Within MN15-L, Mo3Co3Pt2 (space group Pmm2, No. 25) is found to have an electronic DOS in a window of about ±0.2 eV centered on the Fermi energy of 0.795 states/eV per atom, a spin polarization near the Fermi level of -25.48 % and a largest single-site spin moment (m_max) of 2.187 μ_B.
Within r2SCAN, Ta3B2 (space group P4/mbm) (-1.5% biaxial strain in the (110) plane) is found to have an electronic DOS in a window of about ±0.2 eV centered on the Fermi energy of 0.243 states/eV per atom, a strain energy of 9.996 meV/atom and an average of the two in-plane principal stresses (tension taken as positive) of -8.622 GPa.
Within vdW-DF2, ScZrBi (space group I4/mmm, No. 139) (-1.5% biaxial strain in the (110) plane) is found to have an electronic DOS in a window of about ±0.2 eV centered on the Fermi energy of 1.306 states/eV per atom, a strain energy of 4.760 meV/atom and an average of the two in-plane principal stresses (tension taken as positive) of -1.979 GPa.
InNbCN (space group P-6m2, No. 187) was studied in vdW-DF3-opt2, where its electronic DOS in a window of about ±0.2 eV centered on the Fermi energy equals 0.611 states/eV per atom.
RhCoZnAl (space group F-43m, No. 216) was studied in r2SCAN, where its electronic DOS in a window of about ±0.2 eV centered on the Fermi energy equals 0.363 states/eV per atom and its average Fermi velocity equals 5.984 10⁵ m/s.
AgIn4 (space group R-3m, No. 166) was studied in HSEsol, where its electronic DOS in a window of about ±0.2 eV centered on the Fermi energy equals 0.375 states/eV per atom.
AgLaPt2Al2 (space group P-3m1, No. 164) (on the lattice of MgLaPt2Al2) was studied in r2SCAN, where its electronic DOS in a window of about ±0.2 eV centered on the Fermi energy equals 0.513 states/eV per atom.
Pd2Zn3 (space group P-3m1, No. 164) (+3% biaxial strain in the (0001) plane, other dimensions held) was studied in SCAN, where its electronic DOS in a window of about ±0.2 eV centered on the Fermi energy equals 0.354 states/eV per atom.
ordered Ta3Ga0.5Al0.5 (space group P-6m2, No. 187) was studied in v2-sregTM, where its electronic DOS in a window of about ±0.2 eV centered on the Fermi energy equals 1.345 states/eV per atom.
Nb3Zn2 (space group I4/mmm, No. 139) (on the lattice of Nb3Au2) was studied in r2SCAN, where its electronic DOS in a window of about ±0.2 eV centered on the Fermi energy equals 0.755 states/eV per atom.
IrNi2Sn (space group P4/mmm) was studied in LDA, where its electronic DOS in a window of about ±0.2 eV centered on the Fermi energy equals 1.135 states/eV per atom and its average Fermi velocity equals 1.999 10⁵ m/s.
TiNb2Cu (space group P4mm, No. 99) was studied in PBEsol+SOC, where its electronic DOS in a window of about ±0.2 eV centered on the Fermi energy equals 0.973 states/eV per atom and its average Fermi velocity equals 3.274 10⁵ m/s.
La3Mg4Y (space group P4/mmm, No. 123) was studied in PBEsol+SOC (remark: doubtful), where its electronic DOS in a window of about ±0.2 eV centered on the Fermi energy equals 1.018 states/eV per atom.
fluorite-type PtSn2 (-1.5% biaxial strain in the (111) plane) was studied in MS1, where its electronic DOS in a window of about ±0.2 eV centered on the Fermi energy equals 0.316 states/eV per atom, its average Fermi velocity equals 8.783 10⁵ m/s, its strain energy equals 5.045 meV/atom and its average of the two in-plane principal stresses (tension taken as positive) equals -2.237 GPa.
V2TiZr2N5 (space group R3m, No. 160) (+1.5% uniaxial strain along [0001]) was studied in PBEsol, where its electronic DOS in a window of about ±0.2 eV centered on the Fermi energy equals 0.495 states/eV per atom, its strain energy equals 1.991 meV/atom and its σ (uniaxial, tension positive) equals 4.802 GPa.
Sr2Pt3AuSn4 (space group P-4m2) was studied in r2SCAN (remark: doubtful), where its electronic DOS in a window of about ±0.2 eV centered on the Fermi energy equals 0.385 states/eV per atom.
AgCo4Ni3 (space group P3m1, No. 156) (-2.25% biaxial strain in the (0001) plane) was studied in optB88-vdW, where its electronic DOS in a window of about ±0.2 eV centered on the Fermi energy equals 1.008 states/eV per atom, its spin polarization near the Fermi level equals -66.25 % and its largest single-site spin moment (m_max) equals 1.625 μ_B.
FeIn4 (space group Im-3m) was studied in MS-B86bl (remark: doubtful), where its electronic DOS in a window of about ±0.2 eV centered on the Fermi energy equals 0.352 states/eV per atom.
Pb2Ge3C (space group Cm, No. 8) was studied in mTASK, where its electronic DOS in a window of about ±0.2 eV centered on the Fermi energy equals 0.098 states/eV per atom.
Within TM, HfTi2Te6 (space group P-31m, No. 162) (+2.4% biaxial strain in the (0001) plane, other dimensions held) (remark: doubtful: the average over energy may be far from the value at the Fermi level itself, and can even change the other way) is found to have an electronic DOS in a window of about ±0.2 eV centered on the Fermi energy of 0.463 states/eV per atom.
Within LDA, titanium (space group Pm-3n, No. 223) is found to have an electronic DOS in a window of about ±0.2 eV centered on the Fermi energy of 2.841 states/eV per atom and a largest single-site spin moment (m_max) of 0.000 μ_B.
TiAuNiGa (space group F-43m, No. 216) was studied in PBEsol, where its electronic DOS in a window of about ±0.2 eV centered on the Fermi energy equals 0.614 states/eV per atom and its average Fermi velocity equals 3.871 10⁵ m/s.
MgInSnSb (space group P4mm) (-1.5% uniaxial strain along [001]) was studied in HSE06 (remark: doubtful), where its electronic DOS in a window of about ±0.2 eV centered on the Fermi energy equals 0.418 states/eV per atom and its average Fermi velocity equals 9.522 10⁵ m/s.
Within rev-vdW-DF2, Ca2Ir3As4 (space group P4mm) (remark: doubtful) is found to have an electronic DOS in a window of about ±0.2 eV centered on the Fermi energy of 0.403 states/eV per atom.
NbAuAl (space group P63/mmc, No. 194) was studied in PBEsol, where its electronic DOS in a window of about ±0.2 eV centered on the Fermi energy equals 0.674 states/eV per atom, its Voigt–Reuss–Hill shear modulus equals 77.12 GPa, its Young's modulus (Voigt–Reuss–Hill average) equals 201.3 GPa, its elastic stiffness coefficient c11 equals 290.0 GPa, its elastic stiffness coefficient c12 equals 143.5 GPa and its elastic stiffness coefficient c13 equals 114.2 GPa.
BaIrRhO6 (space group P312, No. 149) (at 8 GPa) was studied in optPBE-vdW (remark: doubtful: the average over energy may be far from the value at the Fermi level itself, and can even change the other way), where its electronic DOS in a window of about ±0.2 eV centered on the Fermi energy equals 0.618 states/eV per atom.
full-Heusler FeCo2Ga (+1.6% biaxial strain in the (001) plane, other dimensions held) was studied in mBEEF, where its electronic DOS in a window of about ±0.2 eV centered on the Fermi energy equals 0.471 states/eV per atom, its average Fermi velocity equals 4.115 10⁵ m/s, its spin polarization near the Fermi level equals -15.23 %, its largest single-site spin moment (m_max) equals 2.888 μ_B, its strain energy equals 8.100 meV/atom and its average of the two in-plane principal stresses (tension taken as positive) equals 6.529 GPa.
Within AM05+SOC, CrPtAl (space group P63/mmc) (remark: not the ground state) is found to have an electronic DOS in a window of about ±0.2 eV centered on the Fermi energy of 0.660 states/eV per atom, a largest single-site spin moment (m_max) of 3.010 μ_B and a largest absolute orbital contribution to an atom's magnetic moment of 0.028 μ_B.
Hf2MoCd (space group P4/mmm, No. 123) was studied in HSE06, where its electronic DOS in a window of about ±0.2 eV centered on the Fermi energy equals 0.472 states/eV per atom and its average Fermi velocity equals 5.097 10⁵ m/s.
Within r2SCAN, MgMnCoPt (space group F-43m, No. 216) (on the lattice of MgMnRhPt) is found to have an electronic DOS in a window of about ±0.2 eV centered on the Fermi energy of 0.797 states/eV per atom, an average Fermi velocity of 2.987 10⁵ m/s, a spin polarization near the Fermi level of -58.76 %, a Voigt–Reuss–Hill shear modulus of 49.51 GPa, a Young's modulus (Voigt–Reuss–Hill average) of 125.8 GPa and an elastic stiffness coefficient c11 of 124.7 GPa.
Pt3Cu2 (space group R-3m) was studied in HSE06, where its electronic DOS in a window of about ±0.2 eV centered on the Fermi energy equals 0.633 states/eV per atom.
Within r2SCAN+rVV10, YCuGa (space group C2/m, No. 12) is found to have an electronic DOS in a window of about ±0.2 eV centered on the Fermi energy of 0.457 states/eV per atom.